Task: estimate the DFT-r2SCAN result for the Si vacancy on Si-terminated C11b WSi2(101) (ideal cut, lowest-energy termination) (remark: this method missed its lab check on pure metals' adatoms; this ideal face wouldn't be stable in equilibrium).
Answer: E_m∥, migration barrier in the [010] direction 1.12 eV and migration barrier perpendicular to [010] 1.50 eV

Task: estimate the DFT-r2SCAN result for vacancy-mediated niobium diffusion in titanium disilicide [Cmcm] (on Ti's site, paired with a vacancy of Ti, axes a < c < b) (remark: not checked against measurements; an upper bound; activation energies built on it missed their lab check).
Answer: energy barrier for migration parallel to [100] 5.53 eV, upper-bound migration barrier for diffusion in the (010) plane 5.90 eV, upper limit on the migration energy for diffusion in all three dimensions 7.33 eV and energy of the highest solute–vacancy exchange transition state above the lowest-energy solute–vacancy pair 4.72 eV

Task: estimate the RPBE result for diffusion of the pair of substitutional In and a vacancy on Ni sites along the Σ3 (111)[1-10] symmetric tilt grain boundary in CsCl-type NiAl (remark: not checked against measurements; a lower path may exist).
Answer: barrier height for diffusive migration along [1-10] 2.73 eV, barrier height for diffusive migration along [11-2] 2.73 eV, migration barrier along the easiest direction, referenced to bulk 0.38 eV and migration barrier in the easiest direction minus the bulk's, plus the segregation energy -1.28 eV

Task: estimate the DFT-r2SCAN result for diffusion of the Al vacancy along the coincidence interface of NiAl(110) with N-terminated wurtzite AlN(000-1) (matched at 8:11 surface cells, rotated by 12.4°, AlN strained by 3.7% and -2.7%) (remark: this method missed its lab check; an idealized interface).
Answer: barrier height for diffusive migration along [001] 2.73 eV, barrier height for diffusive migration along [1-10] 2.79 eV, migration barrier along the easiest direction, referenced to bulk 0.74 eV and migration barrier in the easiest direction minus the bulk's, plus the segregation energy -0.91 eV

Q: What does RPBE on r²SCAN geometries give for vacancy-mediated potassium diffusion in ScAl [Pm-3m] (on Sc's site, paired with a vacancy of Sc) (remark: not checked against measurements; the whole cell distorts, so it may depend on the cell's size; an upper bound; activation energies built on it missed their lab check)?
A: The barrier to long-range 3D migration is 1.69 eV and the energy of the highest solute–vacancy exchange transition state above the lowest-energy solute–vacancy pair is 1.05 eV.

Task: estimate the RPBE on r²SCAN geometries result for interstitial germanium diffusion in molybdenum monocarbide [P-6m2] (remark: not checked against measurements).
Answer: activation energy for migration within the (001) plane 1.56 eV, upper limit on the migration energy for diffusion in all three dimensions 4.47 eV, solution energy at the highest saddle point, relative to bulk Ge 8.56 eV, energy of the true interstitial relative to the lowest-energy configuration, in which it occupies a host site 0.84 eV and diffusion barrier between interstitial sites, excluding paths that rest on a host atom's site 3.58 eV

Q: What does DFT-HSE06 give for silicon-vacancy-assisted migration of silicon-site aluminum in β-silicon carbide (path: the lowest for long-range travel, charge -1) (remark: a change of spin could lower the barrier; the pair may not be bound; not checked against measurements)?
A: The migration barrier E_m is 5.35 eV, the activation volume for migration (positive when the barrier increases with pressure) is 11.6 Å3, the rate of change of the diffusion barrier with equibiaxial tensile strain in the (001) plane, lowest value over orientations is -352 meV/%, the highest slope of migration energy vs. tensile biaxial strain in the (001) plane among hop orientations is 29 meV/%, the lower limit over orientations of the slope of hopping barrier versus tensile strain, uniaxial loading along [110] is -192 meV/% and the highest change in migration barrier per unit tensile strain over all orientations, uniaxial stress along [110] is 46 meV/%.

Task: estimate the DFT-r2SCAN result for Re migration by the interstitial mechanism in ZrB2 [P6/mmm] (remark: not checked against measurements).
Answer: activation energy for migration within the (001) plane 2.85 eV, barrier to long-range 3D migration 3.04 eV, energy of the true interstitial relative to the lowest-energy configuration, in which it occupies a host site 1.41 eV and diffusion barrier between interstitial sites, excluding paths that rest on a host atom's site 1.57 eV

Q: What does DFT-r2SCAN give for interstitial antimony diffusion in nickel disilicide [Fm-3m] (remark: not checked against measurements)?
A: The barrier to long-range 3D migration is 1.69 eV and the solution energy at the highest saddle point, relative to bulk Sb is 8.17 eV.

Q: What does RPBE on r²SCAN geometries give for interstitial vanadium diffusion in dimolybdenum carbide [Pbcn] (axes a < c < b) (remark: not checked against measurements)?
A: The energy barrier for migration parallel to [001] is 0.93 eV, the barrier to long-range 3D migration is 1.48 eV and the solution energy at the highest saddle point, relative to bulk V is 4.97 eV.

Task: estimate the RPBE on r²SCAN geometries result for Y migration by the vacancy mechanism in OsAl [Pm-3m] (on Al's site, paired with a vacancy of Al) (remark: not checked against measurements; an upper bound; activation energies built on it missed their lab check).
Answer: barrier to long-range 3D migration 4.01 eV and energy of the highest solute–vacancy exchange transition state above the lowest-energy solute–vacancy pair 3.01 eV

Q: What does DFT-r2SCAN give for vacancy-mediated beryllium diffusion in Ni2Al3 [P-3m1] (on Ni's site, paired with a vacancy of Ni) (remark: not checked against measurements; the whole cell distorts, so it may depend on the cell's size; an upper bound; activation energies built on it missed their lab check)?
A: The activation energy for migration within the (001) plane is 2.72 eV, the upper limit on the migration energy for diffusion in all three dimensions is 2.82 eV and the energy of the highest solute–vacancy exchange transition state above the lowest-energy solute–vacancy pair is 2.33 eV.

Q: What does DFT-r2SCAN give for vacancy-mediated calcium diffusion in niobium trialuminide [I4/mmm] (on Al's site, paired with a vacancy of Al) (remark: not checked against measurements; activation energies built on it missed their lab check)?
A: The activation energy for migration within the (001) plane is 1.55 eV, the upper limit on the migration energy for diffusion in all three dimensions is 2.17 eV and the energy of the highest solute–vacancy exchange transition state above the lowest-energy solute–vacancy pair is 1.55 eV.

Task: estimate the PBEsol on r²SCAN geometries result for interstitial manganese diffusion in trimolybdenum silicide [Pm-3n] (remark: not checked against measurements).
Answer: barrier to long-range 3D migration 0.95 eV and solution energy at the highest saddle point, relative to bulk Mn 5.96 eV

Q: What does PBEsol on r²SCAN geometries give for interstitial tin diffusion in titanium diboride [P6/mmm] (remark: not checked against measurements; a lower path may be missing)?
A: The activation energy for migration within the (001) plane is 3.60 eV, the upper limit on the migration energy for diffusion in all three dimensions is 4.63 eV and the diffusion barrier between interstitial sites, excluding paths that rest on a host atom's site is 4.81 eV.

Q: What does PBEsol on r²SCAN geometries give for vacancy-mediated sodium diffusion in molybdenum phosphide [P-6m2] (on Mo's site, paired with a vacancy of Mo) (remark: not checked against measurements; a structure wasn't relaxed in its final electronic state; activation energies built on it missed their lab check)?
A: The activation energy for migration within the (001) plane is 4.04 eV, the upper limit on the migration energy for diffusion in all three dimensions is 5.64 eV and the energy of the highest solute–vacancy exchange transition state above the lowest-energy solute–vacancy pair is 0.86 eV.

Task: estimate the DFT-r2SCAN result for vacancy-mediated hafnium diffusion in osmium [P63/mmc] (on Os's site, paired with a vacancy of Os) (remark: not checked against measurements).
Answer: activation energy for migration within the (001) plane 3.17 eV, upper limit on the migration energy for diffusion in all three dimensions 3.29 eV, energy of the highest solute–vacancy exchange transition state above the lowest-energy solute–vacancy pair 1.62 eV and solute–vacancy binding energy (positive = attractive) 0.40 eV

Q: What does optB86b-vdW on r²SCAN geometries give for interstitial tantalum diffusion in titanium silicon carbide [P63/mmc] (remark: not checked against measurements)?
A: The activation energy for migration within the (001) plane is 0.65 eV, the solution energy at the highest saddle point, relative to bulk Ta is 3.23 eV, the energy of the true interstitial relative to the lowest-energy configuration, in which it occupies a host site is 0.40 eV and the diffusion barrier between interstitial sites, excluding paths that rest on a host atom's site is 0.92 eV.

Q: What does DFT-r2SCAN give for interstitial chlorine diffusion in α-quartz germanium dioxide [P3121] (path: the lowest for long-range travel along one line, charge -1) (remark: not checked against measurements)?
A: The migration barrier E_m is 0.15 eV.

Q: What does DFT-r2SCAN give for boundary diffusion of the substitutional-P/Rh-site-vacancy pair along the Σ3 (112) symmetric tilt boundary with [1-10] tilt axis in CsCl-type RhAl (remark: not checked against measurements; a path might leave an antisite behind)?
A: The barrier height for diffusive migration along [1-10] is 3.31 eV, the barrier height for diffusive migration along [11-1] is 3.55 eV, the migration barrier along the easiest direction, referenced to bulk is -0.23 eV and the migration barrier in the easiest direction minus the bulk's, plus the segregation energy is -2.07 eV.

Task: estimate the DFT-r2SCAN result for an adsorbed Si atom on C11b MoSi2(112) with Si termination (top atoms shifted to the lowest form found in the cut's own cell) (remark: this method missed its lab check on pure metals' adatoms; may depend on the cell's size; this form of the face wouldn't be stable in equilibrium).
Answer: migration barrier perpendicular to [11-1] 0.74 eV

Task: estimate the PBEsol on r²SCAN geometries result for vacancy-mediated lanthanum diffusion in nickel monosilicide [Pnma] (on Si's site, paired with a vacancy of Si, axes b < a < c) (remark: not checked against measurements; an upper bound; activation energies built on it missed their lab check).
Answer: energy barrier for migration parallel to [010] 1.63 eV, upper-bound migration barrier for diffusion in the (001) plane 2.44 eV and upper limit on the migration energy for diffusion in all three dimensions 2.61 eV

Task: estimate the optB86b-vdW on r²SCAN geometries result for interstitial iridium diffusion in tantalum hemicarbide [P-3m1] (remark: not checked against measurements).
Answer: activation energy for migration within the (001) plane 3.46 eV, upper limit on the migration energy for diffusion in all three dimensions 3.77 eV and solution energy at the highest saddle point, relative to bulk Ir 8.56 eV

Task: estimate the PBEsol on r²SCAN geometries result for vacancy-mediated lithium diffusion in Mo3Al [Pm-3n] (on Mo's site, paired with a vacancy of Mo) (remark: not checked against measurements; an upper bound; activation energies built on it missed their lab check).
Answer: energy barrier for migration parallel to [010] 3.41 eV, upper limit on the migration energy for diffusion in all three dimensions 3.62 eV and energy of the highest solute–vacancy exchange transition state above the lowest-energy solute–vacancy pair 1.77 eV